| Formula | Case | Method | Remark | Result |
|---|---|---|---|---|
| bare Ru(0001) | reaction Ru(tmm)(CO)3 → Ru(tmm)(CO)2* + CO* (Ru(tmm)(CO)3 = tricarbonyl(trimethylenemethane)ruthenium) at a full inhibitor layer of 3-hexyne (bound by hexyne → C6H9* + ½ H2; 3.2 per nm²), 1.57 nm² cell | r2SCAN+rVV10 | - | reacting Ru-C distance at the transition state (shorter of two) 2.99 Å; reacting Ru-C distance at the transition state (longer of two) 3.23 Å |
| bare Cu(111) | reaction Ru(tmm)(CO)3 → Ru(tmm)(CO)2* + CO* (Ru(tmm)(CO)3 = tricarbonyl(trimethylenemethane)ruthenium) at a full inhibitor layer of methanesulfonic acid (bound by MeSO3H → CH3SO3* + ½ H2; 5.4 per nm²), 1.48 nm² cell | r2SCAN+rVV10 | a surface atom is drawn up, over an unknown barrier; an unconfirmed saddle; the inhibitors move aside, over an unknown barrier; the reference layer relaxed to a lower form | reacting Ru-C distance at the transition state 3.22 Å; reacting C-Cu distance at the transition state 1.77 Å |